Simulation summary

Task: estimate the r²SCAN+rVV10 result for a gain peak (mostly the antisymmetric N-C stretch of CH3 bonded to N) in the infrared difference spectrum (after less before, reacting groups only, field normal to the surface, 20 cm-1 line width) of the step Ge-H* + Hf(NMe2)4 → Ge-Hf(NMe2)3* + HNMe2 on Ge(111), with one H on each top Ge atom (1.2 nm² cell) (remark: not checked against measurements; the product may have lower forms).
Answer: per-cell gain in infrared absorption intensity, given as that of one equally tall line 11 km/mol

Task: estimate the r²SCAN+rVV10 result for a gain peak (mostly the C-H stretch of CH3 bonded to Si) in the infrared difference spectrum (after less before, reacting groups only, field normal to the surface, 20 cm-1 line width) of the step SiMe3Cl → SiMe3* + Cl* on clean TiN(100) slab (slab model with a cell area of 1.2 nm²) (remark: not checked against measurements; the product may have lower forms).
Answer: per-cell gain in infrared absorption intensity, given as that of one equally tall line 5.6 km/mol

Q: What does r²SCAN+rVV10 give for a gain peak (mostly the twist of CH2 bonded to two C) in the infrared difference spectrum (after less before, reacting groups only, field normal to the surface, 20 cm-1 line width) of the step Ru(chd)(CO)3 → Ru(chd)(CO)2* + CO (chd = 1,3-cyclohexadiene) on hydroxylated (101) face of α-cristobalite SiO₂ with 4.9 OH nm⁻² present as single silanols (slab model with a cell area of 1.6 nm²) (remark: not checked against measurements; the product may have lower forms)?
A: The per-cell gain in infrared absorption intensity, given as that of one equally tall line is 4.6 km/mol.

Task: estimate the r²SCAN+rVV10 result for a gain peak (mostly the scissor of NH2 bonded to Si) in the infrared difference spectrum (after less before, reacting groups only, field normal to the surface, 20 cm-1 line width) of the step Ru(dmbd)(CO)3 → Ru(dmbd)(CO)2* + CO (dmbd = 2,3-dimethylbutadiene) on β-Si₃N₄(0001) (NH₂: 6.0 nm⁻², NH: 6.0 nm⁻²) (slab model with a cell area of 1.5 nm²) (remark: not checked against measurements; the product may have lower forms).
Answer: per-cell gain in infrared absorption intensity, given as that of one equally tall line 25 km/mol

Task: estimate the r²SCAN+rVV10 result for a gain peak (mostly the C-H stretch of CH3 bonded to N) in the infrared difference spectrum (after less before, reacting groups only, field normal to the surface, 20 cm-1 line width) of the step Hf(NMe2)4 → Hf(NMe2)3* + NMe2* on Ir(111) with no preadsorbed species (slab model with a cell area of 1.0 nm²) (remark: not checked against measurements; the product may have lower forms).
Answer: per-cell gain in infrared absorption intensity, given as that of one equally tall line 75 km/mol

Task: estimate the r²SCAN+rVV10 result for a gain peak (mostly the antisymmetric C-H stretch of CH3 bonded to In; the lower in wavenumber of 2 such) in the infrared difference spectrum (after less before, reacting groups only, field normal to the surface, 20 cm-1 line width) of the step O-H* + InMe3 → O-InMe2* + CH4 on hydroxylated m-HfO₂(-111) (2.3 terminal OH and 2.3 μ-OH per nm²) (slab model with a cell area of 1.3 nm²) (remark: not checked against measurements; noisy force constants; the product may have lower forms).
Answer: per-cell gain in infrared absorption intensity, given as that of one equally tall line 9.6 km/mol

Q: What does r²SCAN+rVV10 give for a gain peak (mostly the scissor of CH2 bonded to C and Ru) in the infrared difference spectrum (after less before, reacting groups only, field normal to the surface, 20 cm-1 line width) of the step Pt(MeCp)Me3 → C9H15Pt* + H* (Pt(MeCp)Me3 dissociates at a C-H bond of the ring's methyl) on Ru(0001), with a quarter layer of O in hcp hollows (2×2) (1.0 nm² cell) (remark: not checked against measurements; the product may have lower forms)?
A: The per-cell gain in infrared absorption intensity, given as that of one equally tall line is 3.8 km/mol.

Q: What does r²SCAN+rVV10 give for a gain peak (mostly the symmetric C-H stretch of CH3 bonded to Al) in the infrared difference spectrum (after less before, reacting groups only, field normal to the surface, 20 cm-1 line width) of the step AlMe2(OiPr) → AlMe(OiPr)* + Me* on Mo(110) with no preadsorbed species (slab model with a cell area of 1.1 nm²) (remark: not checked against measurements; the product may have lower forms)?
A: The per-cell gain in infrared absorption intensity, given as that of one equally tall line is 9.2 km/mol.

Q: What does r²SCAN+rVV10 give for a gain peak (mostly the symmetric C-H stretch of CH2 bonded to two C) in the infrared difference spectrum (after less before, reacting groups only, field normal to the surface, 20 cm-1 line width) of the step O-H* + Ru(EtCp)2 → O-Ru(EtCp)* + EtCpH on hydroxylated α-Al₂O₃(0001) surface with 15.3 bridging OH groups per nm² (slab model with a cell area of 1.4 nm²) (remark: not checked against measurements; the product may have lower forms)?
A: The per-cell gain in infrared absorption intensity, given as that of one equally tall line is 4.7 km/mol.

Task: estimate the r²SCAN+rVV10 result for a gain peak (mostly the O-H stretch of hydrogen-bonded OH bonded to Ga and In) in the infrared difference spectrum (after less before, reacting groups only, field normal to the surface, 20 cm-1 line width) of the step O-MoO2Cl* + H2O → O-MoO2(OH)* + HCl (earlier: MoO2Cl2 binds at O-H and loses Cl as HCl) on amorphous InGaZnO4 with 6.9 OH per nm² (1.2 nm² cell) (remark: not checked against measurements; one small patch, and a learned potential made the glass; the product may have lower forms).
Answer: per-cell gain in infrared absorption intensity, given as that of one equally tall line 35 km/mol

Task: estimate the r²SCAN+rVV10 result for a gain peak (mostly the symmetric C-H stretch of CH3 bonded to N; the lower in wavenumber of 2 such) in the infrared difference spectrum (after less before, reacting groups only, field normal to the surface, 20 cm-1 line width) of the step Hf(NMe2)4 → Hf(NMe2)3* + NMe2* on clean GaN(10-10) slab (slab model with a cell area of 1.0 nm²) (remark: not checked against measurements; the product may have lower forms).
Answer: per-cell gain in infrared absorption intensity, given as that of one equally tall line 72 km/mol

Task: estimate the r²SCAN+rVV10 result for a gain peak (mostly the C-H stretch of CH bonded to two C and Ru) in the infrared difference spectrum (after less before, reacting groups only, field normal to the surface, 20 cm-1 line width) of the step Si-H* + Ru(EtCp)(dmpd) → Si-Ru(EtCp)* + Hdmpd (dmpd = 2,4-dimethylpentadienyl) on H-passivated Si(100)-2×1 surface made up of H–Si–Si–H dimers (slab model with a cell area of 1.2 nm²) (remark: not checked against measurements; the product may have lower forms).
Answer: per-cell gain in infrared absorption intensity, given as that of one equally tall line 1.4 km/mol

Q: What does r²SCAN+rVV10 give for a gain peak (mostly the C-O stretch of CO bonded to Mo; the 3rd highest in wavenumber of 3 such) in the infrared difference spectrum (after less before, reacting groups only, field normal to the surface, 20 cm-1 line width) of the step Mo(CO)6 → Mo(CO)5* + CO* on Cu(111) with no preadsorbed species (slab model with a cell area of 0.9 nm²) (remark: not checked against measurements; the product may have lower forms)?
A: The per-cell gain in infrared absorption intensity, given as that of one equally tall line is 1.4 km/mol.

Task: estimate the r²SCAN+rVV10 result for a gain peak (mostly the antisymmetric deformation of CH3 bonded to C) in the infrared difference spectrum (after less before, reacting groups only, field normal to the surface, 20 cm-1 line width) of the step Si-H* + Hf(NEtMe)4 → Si-Hf(NEtMe)3* + HNEtMe on Si0.5Ge0.5(100)-(2×1), with one H on each dimer atom (1.2 nm² cell) (remark: not checked against measurements; one random arrangement of the alloy; the product may have lower forms).
Answer: per-cell gain in infrared absorption intensity, given as that of one equally tall line 7.7 km/mol

Task: estimate the r²SCAN+rVV10 result for a gain peak (mostly the symmetric C-H stretch of CH3 bonded to Si) in the infrared difference spectrum (after less before, reacting groups only, field normal to the surface, 20 cm-1 line width) of the step SiMe3(NMe2) → SiMe3* + NMe2* on bare Al(111) (1.1 nm² cell) (remark: not checked against measurements; the product may have lower forms).
Answer: per-cell gain in infrared absorption intensity, given as that of one equally tall line 12 km/mol